At the PBEsol ΔSCF on r2SCAN geometries level, a Ti atom (bonded to 5 N at 1.99 to 2.25 Å and 1 O at 2.06 Å; bonded to the added N; in the electrode's outer plane) at interstitial N (1.2 Å outside the electrode's outer plane) in a stack of TiN(001)/amorphous HfO₂/TiN(001) with an excess of 5.2 O atoms nm⁻² (remark: atoms' shifts narrowly missed their lab check; one small model of the interface; the stack has a lower, rebuilt form; includes a wider rearrangement of the stack) shows a core-level Ti 2p binding-energy shift (relative to the same atom without the defect) of -0.33 eV, an initial-state part of the Ti 2p shift (relative to the same atom without the defect) of -0.36 eV and a final-state (screening) part of the Ti 2p shift (relative to the same atom without the defect) of 0.03 eV.